Computed values

Q: What does HSE06 give for TiGeO4 (space group C2/m) (C2/m site ordering, fraction of unlike pairs = 75%)?
A: The median of the energy distribution of optical transitions is 8.763 eV.

Q: What does WC give for Sr2AuP (strontium gold phosphide) (space group R3m)?
A: The mean atomic volume is 30.0 Å^3/atom.

Q: What does PBEsol give for HgLi2GeS3Se (space group Cc) (remark: doubtful)?
A: The directionally averaged hole effective mass (harmonic mean) is 0.468 m0.

Task: estimate the r2SCAN+D3(BJ) result for C6H8N2O2S (space group P2_1/c) (remark: doubtful).
Answer: directionally averaged hole effective mass (harmonic mean) 4.297 m0